First-principles data

Calculations on AlLiCu4 [C2/m, monoclinic] (uniaxially strained by +2% along [001], zero transverse strain) with DFT-PBEsol yield a DOS within ~0.2 eV of E_F of 0.293 states/eV per atom, an elastic strain energy of 2.726 meV per atom and a σ_uniaxial (tensile > 0) of 3.565 GPa.
Calculations on Pd2RuFe [P3m1, trigonal] with DFT-PBEsol yield a volume per atom of 13.4 A^3/atom.
Calculations on CoMo5Ta2 [Pmmm, orthorhombic] with DFT-PBEsol yield a DOS within ~0.2 eV of E_F of 0.645 states/eV per atom, a spin polarization near E_F of -5.10 %, an arithmetic mean of the Voigt and Reuss shear moduli of 106.5 GPa, a Young's modulus (Voigt–Reuss–Hill average) of 280.3 GPa, a maximum site-projected spin moment of 1.190 μ_B and a Poisson's ratio (Voigt–Reuss–Hill average) of 0.317.
With DFT-PBEsol, we obtain for CrW3B4 [Imm2, orthorhombic] (under uniaxial strain of -1.5% in the [100] direction) a volume per atom of 9.7 A^3/atom.